non-crystalline HfO₂ carrying 6.7 fluorine atoms per nm² of surface, Cl atom (in Cl5Si2; bonded to Si, and to Hf of the surface) of reacted Si2Cl6 (split into Cl5FSi2 (with F from the slab, on Hf) and Cl (on Hf)), 0.84 nm⁻² coverage
functional: PBEsol ΔSCF on r2SCAN+rVV10 geometries
remark: its lab check passed, but had no case like this; one small patch, and a learned potential made the glass; the surface is metastable, as it has a lower form; other products may be lower
Cl 2p3/2 BE (vs. E_vac of the adsorbate-free surface, one-point calibration to experiment): 206.38 eV